Crystal & Space group & System & Theory & Remark & Result \\
\hline
wurtzite GaN & P63mc & O on N's site next to a vacancy of Ga, charge -2, atom: N with 3 Ga at 1.85 Å, 2.1 Å from the defect & r2SCAN ΔSCF & such values missed their lab check & core-level N 1s binding-energy shift (relative to the perfect crystal) -2.18 eV; initial-state part of the N 1s shift (relative to the perfect crystal) -2.22 eV; final-state (screening) part of the N 1s shift (relative to the perfect crystal) 0.04 eV \\
a-In-Ga-O (cation ratio In:Ga = 2:1) & - & O atom (bonded to 2 In and 1 Ga at 1.80 to 2.08 Å), defect-free, quenched sample 1 & r2SCAN with semicore states & such values missed their lab check; a learned potential made the glass & quadrupole coupling C_Q of ¹⁷O 4.55 MHz \\